{"compound": "Mn₂NiPdSb₂", "space_group": "No. 160", "system": "+2% biaxial strain in the (0001) plane, other dimensions held", "method": "DFT-LDA", "density of states within about 0.2 eV of the Fermi level [states/eV per atom]": 0.285, "spin polarisation near the Fermi level [%]": 75.19, "largest spin moment on one atom [μB]": 3.959}
{"compound": "orthorhombic AgAlO₂", "system": "+1.5% uniaxial strain along [010]", "method": "HSE", "calculated smallest direct gap [eV]": 2.674, "median energy of the optical transitions [eV]": 10.01}
{"compound": "CaO₂", "space_group": "No. 33", "method": "HSE", "calculated smallest direct gap [eV]": 5.935}
{"compound": "ZrFeCo4", "space_group": "F-43m", "system": "-3.6% biaxial strain in the (001) plane", "method": "GGA-PBEsol", "volume [Å³/atom]": 11.8}
{"compound": "Cd₄Cu₂OS₅", "space_group": "No. 12", "system": "on the lattice of Ca4Cu2S5O", "method": "GGA-PBEsol", "density of states within about 0.4 eV of the Fermi level [states/eV per atom]": 0.233}
{"compound": "AlTi₃", "space_group": "No. 194", "system": "+5.4% shear strain between [1-100] and [0001]", "method": "PBEsol+DMFT", "largest lasting moment of a d shell in the paramagnet [μB]": 0.165, "largest instantaneous moment of a d shell [μB]": 1.673, "mass enhancement of the quasiparticles": 1.229}
{"compound": "AsMnMo", "space_group": "No. 215", "method": "AM05", "calculated band gap [eV]": 0.00}
{"compound": "Fr₂H₄Pt", "space_group": "No. 139", "method": "PET-MAD-S 1.6 (machine-learned potential)", "elastic constant C11 [GPa]": 7.89, "elastic constant C12 [GPa]": 12.81, "elastic constant C13 [GPa]": 9.59, "elastic constant C33 [GPa]": 28.12, "elastic constant C44 [GPa]": 3.00}
{"compound": "OPbSnSr₂", "space_group": "No. 123", "method": "BLYP", "formation energy [eV/atom]": -1.32}
{"compound": "chalcopyrite GaLiTe₂", "method": "DFT-LDA", "hole mass (harmonic mean over directions) [m_e]": 0.323}
{"compound": "GeInTi₂", "space_group": "No. 123", "method": "HSE12s", "density of states within about 0.2 eV of the Fermi level [states/eV per atom]": 0.325, "mean Fermi velocity [10⁵ m/s]": 5.962}
{"compound": "As₃B₄InN₂", "space_group": "No. 160", "method": "vdW-DF3-opt2", "density of states within about 0.2 eV of the Fermi level [states/eV per atom]": 0.113}
{"compound": "AgRh₇", "space_group": "No. 225", "method": "GFN1-xTB (tight binding)", "bulk modulus [GPa]": 178}
{"compound": "InLuSn₂", "space_group": "No. 129", "method": "r2SCAN+rVV10+SOC", "remark": "doubtful: it includes the strain energy of another functional's geometry", "formation energy [eV/atom]": -0.38}
{"compound": "Co2AlGa2", "space_group": "P-3m1", "method": "HSE", "remark": "without LO-TO splitting", "highest zone-center phonon [cm-1]": 375}
{"compound": "BaTiAs2O8", "space_group": "P-3", "method": "M11-L", "remark": "doubtful", "hole mass (harmonic mean over directions) [m_e]": 2.164}